perovskite-type cadmium metagermanate by DFT-r2SCAN → electron effective mass 0.23 m0
Ba2Ca2Ga3 in C2/m, monoclinic by DFT-r2SCAN → worst-axis resistivity scaling figure of merit ρ_0 × λ 55.1 ×10⁻¹⁶ Ω m², spin polarisation of the current -1 %